Calculated properties

## TiCrBa2Se6 (P-3m1)
r2SCAN+rVV10 results
electrons per atom (filled shells, Ba 5p): 6.0
band centre from the Fermi level (filled shells, Ba 5p): -12.98 eV
electrons per atom (filled shells, Cr 3d): 4.8
band centre from the Fermi level (filled shells, Cr 3d): -2.06 eV
electrons per atom (filled shells, Ti 3d): 2.7
band centre from the Fermi level (filled shells, Ti 3d): -2.59 eV

## GaPd4Sc2Si (Amm2)
r2SCAN meta-GGA results
interband ε2 (3 eV): 13
interband ε2 (5 eV): 8.0